Computed values

compound	case	functional	Bader charge of the reacting Hf atom at the transition state [e]	Bader charge of the reacting O atom at the transition state [e]	Bader charge of the reacting H atom at the transition state [e]	Bader charge of the reacting Zr atom at the transition state [e]	Bader charge of the reacting N atom at the transition state [e]
hydroxylated monoclinic-phase HfO2 (-111), OH site density 2.3 per nm² terminal plus 2.3 per nm² bridging	reaction O-H* + O-Zr(C5H5)(NMe2)2* → (O)2Zr(C5H5)(NMe2)* + HNMe2 (later ligand exchange; following O-H* + ZrCp(NMe2)3 → O-Zr(C5H5)(NMe2)2* + HNMe2; the grafted Zr is bonded to two O of the surface), 1.31 nm² surface cell	r2SCAN+rVV10	2.67	-1.30	0.57	2.40	-1.20